When an O atom (bonded to 2 In and 1 Ga at 1.87 to 2.15 Å) in a-InGaZnO₄ (low density, 5.24 g/cc) (melt-quench model no. 6, without defects) is calculated with HSE06 on r2SCAN geometries (remark: such values missed their lab check; a learned potential made the glass), the quadrupole coupling C_Q of ¹⁷O is 4.44 MHz.